Computed values

With HISS, we obtain for Co on Hf's site in monoclinic HfO2 (P21/c) (net spin 4 μB at charge +1 and 5 μB at charge 0, in a metastable form at charge +1) (remark: the same atoms are lower as another defect; may be a broken-symmetry spin state; the host also self-traps holes; from an extrapolated curve; such barriers missed their lab check, and real ones can be far lower) a classical barrier to hole trapping by the defect in charge state 0, from configuration-coordinate curves of 0.05 eV and a Marcus-theory energy barrier to hole capture, initial charge 0 of 0.06 eV.